Calculated properties

1. orthorhombic PtZr₃C (space group Imma): r2SCAN mean atoms-in-molecules (AIM) basin volume for Zr 14.3 Å^3, mean atoms-in-molecules (AIM) basin volume for Pt 32.1 Å^3, mean atoms-in-molecules (AIM) basin volume for C 14.9 Å^3
2. orthorhombic Fe₁₀YLa (space group Pmmm): r2SCAN mean atoms-in-molecules (AIM) basin volume for La 20.8 Å^3, mean atoms-in-molecules (AIM) basin volume for Y 15.0 Å^3, mean atoms-in-molecules (AIM) basin volume for Fe 15.0 Å^3
3. orthorhombic Ca₆CoC₂N₇ (space group P2₁2₁2): r2SCAN mean atoms-in-molecules (AIM) basin volume for Ca 12.8 Å^3, mean atoms-in-molecules (AIM) basin volume for Co 20.6 Å^3, mean atoms-in-molecules (AIM) basin volume for C 6.0 Å^3, mean atoms-in-molecules (AIM) basin volume for N 17.8 Å^3
4. tetragonal PtNi₃La₂Si₄ (space group P-4m2): r2SCAN mean atoms-in-molecules (AIM) basin volume for La 19.6 Å^3, mean atoms-in-molecules (AIM) basin volume for Ni 14.5 Å^3, mean atoms-in-molecules (AIM) basin volume for Pt 22.4 Å^3, mean atoms-in-molecules (AIM) basin volume for Si 15.1 Å^3
5. monoclinic SnPt₂Ni₈ (space group C2/m): r2SCAN mean atoms-in-molecules (AIM) basin volume for Ni 10.9 Å^3, mean atoms-in-molecules (AIM) basin volume for Pt 16.4 Å^3, mean atoms-in-molecules (AIM) basin volume for Sn 14.8 Å^3
6. tetragonal PdCs₃Br₅ (space group P4/mbm): r²SCAN+rVV10 mean atoms-in-molecules (AIM) basin volume for Cs 38.8 Å^3, mean atoms-in-molecules (AIM) basin volume for Pd 25.2 Å^3, mean atoms-in-molecules (AIM) basin volume for Br 40.7 Å^3
7. monoclinic CdCaTlBr₅ (space group C2/c): r²SCAN+rVV10 mean atoms-in-molecules (AIM) basin volume for Tl 33.9 Å^3, mean atoms-in-molecules (AIM) basin volume for Ca 13.8 Å^3, mean atoms-in-molecules (AIM) basin volume for Cd 21.2 Å^3, mean atoms-in-molecules (AIM) basin volume for Br 40.8 Å^3
8. tetragonal Sn₃Ni₁₂Nb (space group P4/mmm): r2SCAN mean atoms-in-molecules (AIM) basin volume for Nb 12.2 Å^3, mean atoms-in-molecules (AIM) basin volume for Ni 11.8 Å^3, mean atoms-in-molecules (AIM) basin volume for Sn 14.8 Å^3